Task: estimate the r2SCAN+rVV10 result for FeCoScGe2 (space group I-4m2).
Answer: electronic DOS in a window of about ±0.4 eV centered on the Fermi energy 0.640 states/eV per atom

Task: estimate the HSE06 result for Nb24Te7Br (space group Cmmm) (well-separated dopants) (remark: doubtful: it includes the strain energy of another functional's geometry).
Answer: pair interaction energy E_int (negative values indicate attraction) 0.093 eV

Q: What does r²SCAN give for a neutral Sc vacancy (next to 2 Co and 6 Ru) in Sc6Ru5Co (space group Immm) (24-atom cell, from the pure elements)?
A: The E_f is 5.03 eV.

Q: What does HISS give for WGe2 (space group I4/mmm)?
A: The electronic DOS in a window of about ±0.4 eV centered on the Fermi energy is 0.121 states/eV per atom.